DFT results

HSE06 hybrid DFT gives K2ZnTiO4 (space group Pca21) a calculated bandgap energy of 5.38 eV.
r2SCAN meta-GGA predicts that Cu$_9$La$_3$Ni$_2$ (space group Immm, #71) has a calculated bandgap energy of 0.00 eV.
HSE06 hybrid DFT gives potassium tetraiodoaurate(III) (space group P2$_1$/c, #14) a calculated bandgap energy of 0.88 eV.
HSE06 hybrid DFT predicts that pyrochlore calcium pyrotantalate has a calculated bandgap energy of 3.85 eV.
HSE06 hybrid DFT predicts that IrS4 (space group P21/c) has a calculated bandgap energy of 0.00 eV.
HSE06 hybrid DFT gives Cu$_2$MgS$_2$Se$_2$Si (space group C2, #5) a calculated bandgap energy of 2.54 eV.
DD-RSH-CAM with spin-orbit coupling predicts that CdO$_4$Rb$_6$ (space group P6$_3$mc, #186) has a calculated bandgap energy of 4.31 eV.
r2SCAN meta-GGA gives B$_2$GaIr$_5$Sc$_2$ (space group P4/mbm, #127) a calculated bandgap energy of 0.00 eV.
HSE06 hybrid DFT predicts that Gd8Ga7BO24 (space group P-1) has a calculated bandgap energy of 5.16 eV.
DD-RSH-CAM predicts that wollastonite (monocalcium silicate) (space group P$\bar{1}$, #2) has a calculated bandgap energy of 9.05 eV.
HSE06 hybrid DFT predicts that AgZn2InO4 (space group I-42m) has a calculated bandgap energy of 1.17 eV.
HSE06 hybrid DFT gives Cu2CdGeTeS3 (space group Cm) a calculated bandgap energy of 1.25 eV.
Experimentally, BaB2O4 (R3c) has a band gap of 6.2 eV (β). r2SCAN meta-GGA gives BaB2O4 (space group R3c) a calculated bandgap energy of 5.46 eV.
HSE06 hybrid DFT gives BaCs$_2$O$_6$P$_2$ (space group R$\bar{3}$m, #166) a calculated bandgap energy of 6.11 eV.
r2SCAN meta-GGA gives B$_8$Pd$_{15}$Sn (space group Cm, #8) a calculated bandgap energy of 0.00 eV.
HSE06 hybrid DFT gives InNa$_3$S$_3$ (space group C2/c, #15) a calculated bandgap energy of 3.36 eV.
HSE06 hybrid DFT predicts that AlBiO$_6$Te (space group P$\bar{3}$1c, #163) has a calculated bandgap energy of 3.76 eV.
HSE06 hybrid DFT gives double perovskite O$_6$ScSr$_2$Ta (space group P2$_1$/c, #14) a calculated bandgap energy of 5.12 eV.
HSEsol gives Cl$_{40}$SrTl$_{24}$Zn$_7$ (space group I$\bar{4}$m2, #119) a calculated bandgap energy of 3.82 eV.
DD-RSH-CAM with spin-orbit coupling gives MgZn2S3 (space group Cmc21) a calculated bandgap energy of 4.64 eV.
G0W0 with spin-orbit coupling gives AgAlSe$_4$Zn$_2$ (space group I$\bar{4}$, #82) a calculated bandgap energy of 2.31 eV.
HSE06 hybrid DFT gives GeNaSbTe$_3$ (space group Cm, #8) a calculated bandgap energy of 0.60 eV.
r2SCAN meta-GGA predicts that AlCuPu (space group Imma, #74) has a calculated bandgap energy of 0.00 eV.
HSE06 hybrid DFT gives ordered MgSn$_{0.5}$Ge$_{0.5}$N$_2$ (space group Pmn2$_1$, #31) a calculated bandgap energy of 2.78 eV.